DFT results

r²SCAN+rVV10 predicts that the point defect Sc_Bi in alpha-Bi₂Te₃ has a net atomic charge of Sc from Bader analysis, defect charge state 0 of 1.70 e.